DFT (r2SCAN) gives Sr2CuAs2O8(20-1) in C2/m, no. 12 (terminated by Sr over O) an outer atoms move out from slab middle (Sr) of -0.46 Å.

DFT (r2SCAN) gives Al2CoFe(101) in I4/mmm, no. 139 (terminated by Fe over Al and, on the other side, terminated by Al over Co) a mean surface energy of 2.62 J/m² and a mean tensile surface stress averaged over directions of 1.3 N/m.

DFT (r2SCAN) gives Pt on Si's site next to interstitial H in diamond cubic Si in Fd-3m (remark: at or just beyond a band edge in HSE06) a transition level above valence band (-1/-2) of 1.00 eV.

r²SCAN+rVV10 gives AlAuTe2 in Pccm, no. 49 a computed band gap of 1.1 eV.

r²SCAN with HSE06 band edges predicts that a fluorine substitutional on oxygen in orthorhombic bismuth metasilicate in Cmc21, no. 36 (8b site (0.25, 0.49, 0.22)) has a transition level above valence band (+1/0) of 3.59 eV and a transition level below conduction band (+1/0) of 0.43 eV.

DFT (r2SCAN) gives the (001) surface of Ba5SrAu5 in C2/m (ending in half a plane of Ba over BaAu) a work function of 2.4 eV.

r²SCAN with HSE06 band edges gives a hafnium substitutional on yttrium in YSrF5 in C2/c, no. 15 (in the growth environment that most promotes this defect) a formation energy with Fermi level in mid gap of -2.31 eV.

hybrid DFT (HSE06) predicts that thiospinel Rh2CoS4(311) in Fd-3m, no. 227 (terminated by 3 S over S, from the bulk band edges) has an electron affinity of 5.1 eV.

r²SCAN with HSE06 band edges predicts that a nitrogen substitutional on oxygen in rutile titanium dioxide (remark: further charges may be stable) has a zero phonon line (electron capture at charge 0) of 2.14 eV, a relaxation energy (electron capture at charge 0) of 1.05 eV, a mean phonon energy (electron capture at charge 0) of 60 meV, a lower bound on the Huang Rhys factor (electron capture at charge 0) of 17.4, a classical barrier to nonradiative capture (electron capture at charge 0) of 0.28 eV and an emission peak if radiative (electron capture at charge 0) of 1.09 eV.

hybrid DFT (HSE06) predicts that the (10-11) surface of Ba3O2S in P-3m1 (ending in half a plane of Ba over O, Ba and S, from the bulk band edges) has an ionization potential of 3.9 eV.

hybrid DFT (HSE06) predicts that ZnCdTe2(010) in Cm, no. 8 (terminated by ZnCdTe2 over ZnCdTe2, from the bulk band edges) has an electron affinity of 3.8 eV.

r²SCAN+rVV10 gives a randomly mixed alloy of WSe0.222S1.778 in P63/mmc, no. 194 a formation energy of -0.9 eV/atom.

r²SCAN with HSE06 band edges predicts that Ti vacancy in Ca3Ti2O7 in Cmc21 (in the growth that favours it most) (remark: further charges may be stable) has a formation energy with Fermi level at valence band top (charge -2) of 8.99 eV, a formation energy with Fermi level at valence band top (charge -3) of 10.38 eV and a formation energy with Fermi level at valence band top (charge -4) of 11.81 eV.

hybrid DFT (HSE06) gives a randomly mixed alloy of Sr2Mg0.5Ca0.5WO6 in I4/m, no. 87 (remark: The cell didn't keep the structure that is given, since the atoms of one kind of site moved 0.32 Å together, so its values are those of a distorted form) a computed band gap of 4.6 eV.

hybrid DFT (HSE06) gives W on Ta's site in TaVO5 in P21/c (site 4e at 0.06 0.25 0.36) (remark: further charges may be stable) a transition level above valence band (+1/0) of 3.23 eV, a transition level below conduction band (+1/0) of 0.37 eV, a transition level above valence band (0/-1) of 3.55 eV and a transition level below conduction band (0/-1) of 0.06 eV.

r²SCAN+rVV10 with HSE06 band edges gives a cadmium-on-zinc antisite defect in ZnCd7Te8 in F-43m, no. 216 (in the growth environment that most promotes this defect) (remark: Its formation energy is below zero at every Fermi level, so either the crystal takes up this defect in bulk, or a competing phase that would limit it isn't listed) a formation energy with Fermi level at valence band top (charge 0) of -0.13 eV.

DD-RSH-CAM predicts that interstitial H in forsterite (Mg2SiO4) in Pnma has a transition level above valence band (+1/-1) of 6.21 eV and a transition level below conduction band (+1/-1) of 2.90 eV.

r²SCAN with HSE06 band edges predicts that a vanadium substitutional on gallium in Ga2Na2GeO6 in C2/m, no. 12 has a transition level above valence band (+2/+1) of 1.45 eV, a transition level below conduction band (+2/+1) of 3.70 eV, a transition level above valence band (+1/0) of 2.63 eV, a transition level below conduction band (+1/0) of 2.52 eV, a transition level above valence band (0/-1) of 4.66 eV and a transition level below conduction band (0/-1) of 0.49 eV.

r²SCAN with HSE06 band edges gives a vanadium substitutional on copper in Cu2AgPS4 in Pmn21, no. 31 an emission width at 300 K (hole capture at charge 0) of 0.47 eV.

r²SCAN+U predicts that the (01-2) surface plane of Sr2CoWO6 (strontium cobalt tungstate) in P-1, no. 2 (terminated by O over O) has an outer atoms move out from slab middle (O) of -0.20 Å.

r²SCAN+rVV10 predicts that Zn3(TeO3)2Cl2 in C2/m has a computed least direct gap with spin-orbit coupling of 2.97 eV.

hybrid DFT (HSE06) predicts that a chlorine substitutional on oxygen in cubic scandium oxide has an emission width at 300 K (hole capture at charge 0) of 0.68 eV.

r²SCAN with HSE06 band edges gives O on N's site in Ca2ZnN2 in I4/mmm (in the growth that favours it most) a formation energy with Fermi level in mid gap of 0.84 eV.

DFT (r2SCAN) predicts that CaSi2B2O8(001) in P-1, no. 2 (terminated by O over O and O) has an outer atoms move out from slab middle (O) of -0.14 Å.